Computed values

When the recoil ejection of Hf from the surface of rearranged form of bare monoclinic HfO2(001), then modified (O replaced by 2 Br: 0.9 per nm²) (kick along the outward normal to the Hf atom, which has 5 Hf-O and 1 Hf-Br bonds to the surface and lies 1.92 Å below the highest atom, 1.06 nm² cell at 0 K) is calculated with r2SCAN meta-GGA, the pre-kick mean Hf-O bond length to the surface is 2.08 Å, the r(Hf–Br) of the bond to the substrate prior to the kick is 2.81 Å, the net atomic charge from Bader analysis of the Hf atom about to be kicked is 2.54 e, the avg. Bader charge (bonded Br neighbors, pre-kick) is -0.65 e and the avg. Bader charge (bonded O neighbors, pre-kick) is -1.27 e.